Simulation summary

* Ta2In2CS2 (R-3m): vdW-DF3-opt2 heat of formation -0.7 eV/atom
* Zn3AsI3 (Pmm2): r2SCAN+rVV10 volumetric mass density 5.11 g/cm³, formation energy with respect to competing phases -11 meV atom⁻¹, atomization energy per atom 2.30 eV/atom
* monoclinic Pb7Bi4Te11Se2 (C2/m): r2SCAN+rVV10 atomic volume 34 Å3/atom
* Ti2V8O15 (C2/c): DFT (r2SCAN) atomic volume 10 Å3/atom
* hexagonal AlN (P6cc): HSEsol heat of formation -1.4 eV/atom [experimental value: AlN (P63mc): formation enthalpy -76.5 kcal/mol (298 K)]
* BaSn(BO3)2 (R-3): hybrid DFT (HSE06) computed minimum direct energy gap 6.02 eV, volumetric mass density 4.81 g/cm³, formation energy with respect to competing phases -17 meV atom⁻¹
* La9BiP6S2 (P2/m), (103) surface: DFT (r2SCAN) surface energy per unit area 0.6 J m⁻²
* orthorhombic LaScSe3 (Pnma): DFT (r2SCAN) atomic volume 26 Å3/atom